Simulation summary

Calculations on AlN in the flat-layer P6_3/mmc-type hexagonal structure (planarity imposed), with Mg on 8.33% and Si on 8.33% of cation sites (wz (0001) in-plane lattice, ε∥ = +2%, 1 SQS, Al40Mg4Si4N48) with HSE06 on r2SCAN+rVV10 geometries (remark: this method missed its lab check) yield a calculated band gap (counting any defect levels) of 4.5 eV.
With r2SCAN+rVV10//rev-vdW-DF2, we obtain for NH2 adlayer/Al-terminated D0₂₃-ZrAl3(110) (simulation cell of 1.47 nm² in the surface plane) (remark: not checked against measurements; the surface itself rearranges) a mean formation energy per adsorbate (10.2 per nm², against NH3(g) and H2(g)) of -0.84 eV.
With LAK on r2SCAN geometries, we obtain for a Ga atom (bonded to 4 O; 3.72 Å from the defect) at an O vacancy holding two H (charge 0; as two H on metals; the missing O was bonded to 2 Ga and 1 Zn; nearest metals Ga at 1.8 Å, Zn at 2.0 Å, Zn at 3.0 Å, Zn at 3.1 Å and Ga at 3.2 Å) in amorphous gallium zinc oxide with an atomic Ga:Zn ratio of 1:1 (remark: such values missed their lab check; a learned potential made the glass; includes a lasting rearrangement of the glass) a quadrupole coupling C_Q of ⁷¹Ga of -16.0 MHz.
With r2SCAN with HSE06 band edges, we obtain for cadmium substituting for aluminum in ScAl7N8 (Cm) (ordered alloy, Wyckoff position 2a, coordinated by 4 N at an average distance of 1.91 Å) (remark: this method missed its lab check on levels) a zero phonon line (electron capture at charge 0) of 4.15 eV, a relaxation energy (electron capture at charge 0) of 0.47 eV, a mean phonon energy (electron capture at charge 0) of 76 meV, a lower bound on the Huang Rhys factor (electron capture at charge 0) of 6.2, a classical barrier to nonradiative capture (electron capture at charge 0) of 7.23 eV and an emission width at 300 K (electron capture at charge 0) of 0.47 eV.
Calculations on amorphous Ti42Si8N50 with one added Na atom (seeded in the largest open-volume sites and relaxed, site-averaged) with RPBE on r2SCAN geometries (remark: not checked against measurements; a learned potential made the glass) yield a solution energy (against bulk Na) of 0.04 eV.
Calculations on a surface N atom (bonded to 5 Ti, and to Ta of the adsorbate; 0.1 Å above the adsorbate-free surface's top heavy atom) beside intact adsorbed TaF5 on TiN(100) (clean surface) (0.86 nm⁻² coverage) with r2SCAN+rVV10 yield a shortest bond length N-Ti of 2.09 Å, a longest bond length N-Ti of 2.21 Å and a bond length N-Ta (to the adsorbate) of 2.03 Å.
Calculations on gaseous Fe(PF3)3 (name: tris(trifluorophosphine)iron) with G0W0@ωB97X-D3(BJ)//ωB97X-D3(BJ) (remark: not checked against measurements) yield a binding energy of occupied level 13 (counted from the highest, with levels of like energy grouped) of 19.3 eV, a binding energy of occupied level 14 (counted from the highest, with levels of like energy grouped) of 22.5 eV, a binding energy of occupied level 15 (counted from the highest, with levels of like energy grouped) of 22.6 eV, a binding energy of occupied level 16 (counted from the highest, with levels of like energy grouped) of 38.2 eV and a binding energy of occupied level 17 (counted from the highest, with levels of like energy grouped) of 39.7 eV.
With HSE06-D3(BJ)//r2SCAN+rVV10, we obtain for the etch step (*O)3SiF + HF(g) + NH3(g) → (*O)2SiF2 + *OH + NH3(g) (HF breaking the Si-O back bond, with NH3 as the proton's relay) on amorphous SiO2 terminated with free OH groups at 1.4 per nm² (1.45 nm² slab cell, reaction at the Si with starting bonds of 1.58 Å to F and 1.63, 1.63 and 1.65 Å to O, of which the 1.65 Å one is cleaved) (remark: one patch of a glass that a learned potential made; one site of one small amorphous model; the surface is metastable, as it has a lower form) a calculated gap of the thin slab with its surface states (before the step) of 6.94 eV, a highest occupied level of the slab (before the step, relative to vacuum) of -8.98 eV, a lowest unoccupied level of the slab (before the step, relative to vacuum) of -2.03 eV, a calculated gap of the thin slab with its surface states (after the step, with any gaseous product gone) of 6.96 eV, a highest occupied level of the slab (after the step, with any gaseous product gone, relative to vacuum) of -8.80 eV and a lowest unoccupied level of the slab (after the step, with any gaseous product gone, relative to vacuum) of -1.83 eV.
With ωB97M-V/SMD//B3LYP-D4, we obtain for the reaction HF + Cd(OH)(SH)(H2O)2 → H2S + CdF(OH)(H2O)2 in aqueous solution (un-ionized molecules at 1 M in pure water, without explicit solvation) (remark: checked against only a few measurements; the continuum hydrates HF too weakly) a Gibbs energy of reaction at 25 °C of 23.5 kJ/mol and an electronic energy of reaction of 30.0 kJ/mol.
Calculations on the aqueous oxidation of the Si-Si bond of Si(SiH3)F2-SiH3 (a cluster model of silicon) by HO2⁻ (2 further explicit waters, etchant at 1 mol/L, multistep oxidation) with PBE0-D3(BJ)/SMD//B3LYP-D4 (remark: this method missed its lab check) yield a Gibbs energy barrier at 25 °C (largest rise from the reactants or any minimum reached first) of 27.2 kJ/mol and a log10 of the Eyring rate per bond in s⁻¹ (25 °C, 1 mol/L of etchant) of 8.0.
With r2SCAN on r2SCAN+rVV10 geometries, we obtain for a Hf atom (in C8H26HfN4; bonded to 4 N, and to 2 O of the surface) of reacted Hf(NMe2)4 (turned into C8H26HfN4 (with H2 from the slab, on O)) on hydroxylated monoclinic ZrO2(001), with 7.5 bridging OH per nm² (coverage 0.93 per nm²) (remark: other products may be lower) a Bader charge of Hf (ground state) of 2.49 e, a Bader charge of Hf (with the core hole, counting its charge) of 2.52 e and an adsorbate's gain of Bader electrons with the core hole (which overstates the charge transfer) of 0.30.
With HSE06, we obtain for the zinc–vacancy complex (Zn_{In}–V_{In}) in bixbyite indium oxide (on In bonded to 6 O at 2.18 Å on average and In bonded to 6 O at 2.19 Å on average, magnetization 0 μB per cell at charge -2 and 1 μB per cell at charge -3, not the lowest-energy form at charge -2) (remark: one charge is never the lowest (negative U); a lower electronic state was found; the pair isn't bound at some charges; one vibration describes it poorly; such values missed their lab check) a Huang Rhys factor (charge -2, from the geometry of charge -3) of 42, an effective phonon energy (charge -2, along the -2/-3 configuration coordinate) of 58 meV and an effective phonon energy (charge -3, along the -2/-3 configuration coordinate) of 31 meV.
With HSE06, we obtain for interstitial O near the interface of amorphous HfO2 on amorphous InGa3Zn2O8 (1.1 Å into the amorphous InGa3Zn2O8 from interface 1, bonded to 1 Hf + 1 O at charge +2, bonded to 1 Ga + 1 Hf + 1 In at charge -2) (remark: one site in one model; includes a wider rearrangement of the stack; not converged with the cell's size; this method missed its lab check; includes rebonding) a mass-weighted displacement ΔQ between the charge states (0/-2) of 35.9 amu^½ Å.
With r2SCAN, we obtain for an ordered alloy with Be on 1 of 16 Ru sites in Ru (P63/mmc) (neutral Ru15Be cell of symmetry P-6m2, in tension along [0001], other stresses relaxed) (remark: run without spin, though a magnetic state lies lower at the highest stress) a transverse strain (along [2-1-10], at 1% tensile strain) of -0.3 %, a transverse strain (along [2-1-10], at 2.5% tensile strain) of -0.6 %, a transverse strain (along [2-1-10], at 5% tensile strain) of -1.1 %, a transverse strain (along [2-1-10], at 7.5% tensile strain) of -1.5 %, a transverse strain (along [2-1-10], at 10% tensile strain) of -2.0 % and a transverse strain (along [2-1-10], at 12.5% tensile strain) of -2.5 %.
Calculations on gaseous Pd(OAc)2 (name: bis(acetato)palladium) with binary-encounter-Bethe (BEB) theory on G0W0 levels//ωB97X-D3(BJ) (remark: not checked against measurements) yield a total electron-impact ionization cross section at 10 eV of 0.0244 Å², a total electron-impact ionization cross section at 12 eV of 0.595 Å², a total electron-impact ionization cross section at 15 eV of 2.38 Å², a total electron-impact ionization cross section at 20 eV of 6.62 Å², a total electron-impact ionization cross section at 30 eV of 13.3 Å² and a total electron-impact ionization cross section at 50 eV of 19.4 Å².
Calculations on the gas-phase dissociation CrCp(OH) → CrCp + OH with r2SCAN-D4//ωB97X-D3(BJ) (remark: not checked against measurements) yield a bond dissociation energy at 0 K of 4.50 eV.